First-principles data

r2SCAN+D3(BJ)-ATM+SOC gives h-ditungsten trinitride (at a pressure of 1.5 GPa) a mean density of states in a window of roughly ±0.2 eV centred on E_F of 0.364 states/eV per atom.
rSCAN predicts that CaRh3Ge2 in P6/mmm (-3% uniaxial strain along [0001]) (remark: doubtful: the k-mesh, or the interpolation on it, may be too coarse) has a mean density of states in a window of roughly ±0.2 eV centred on E_F of 0.300 states/eV per atom.
DFT-r2SCAN gives intermetallic Mo₃Pt₃Co₂ in No. 25 a mean density of states in a window of roughly ±0.2 eV centred on E_F of 0.772 states/eV per atom, a spin polarisation near the Fermi level of -20.43 % and a maximum local spin moment of 1.822 Bohr magnetons.
WC predicts that inverse Heusler Fe₂CoGe (+1% equibiaxial strain in (110)) has a mean density of states in a window of roughly ±0.2 eV centred on E_F of 0.468 states/eV per atom, an average Fermi velocity of 3.841 10⁵ m/s, a spin polarisation near the Fermi level of 31.94 % and a maximum local spin moment of 2.638 Bohr magnetons.